Simulation summary

Q: What does r2SCAN+rVV10 give for PdP4S4 in P42/n?
A: The crystallographic density D_x is 3.25 g/cc, the formation energy ΔE_cp relative to the most competing phases is 160 meV/atom, the cohesion energy is 3.59 eV/atom and the DOS(E_F) is 0.02 per eV per atom.

Q: What does PBEsol give for Sr3PdGa5 in P-62m (wavelength: 633, thickness: 10)?
A: The chroma C* is 13, the planar-surface α_s is 38 %, the T_vis (daylight, 10 nm thick film) is 50 %, the width of the photon-energy range with indefinite permittivity is 0.00 eV, the absolute reflectance anisotropy between polarizations at 633 nm is 30 points and the mean absorption cross section per unit volume of a small sphere in water at wavelengths from 400 to 700 nm is 26.7 μm² per μm³.

Task: estimate the r2SCAN+rVV10 with independent particles and HSE06's gap, at 589 nm result for CsNbO2F2 in P4/mmm (gap: HSE06, wavelength: 589, thickness: 500).
Answer: refractive index at 589 nm (for photon energies below the direct gap) 1.97 and Δn at 589 nm (for hν < direct E_g) 0.382

Q: What does r2SCAN+rVV10 give for graphitic C3N4 in P-6m2?
A: The V/N is 8.7 A^3/atom.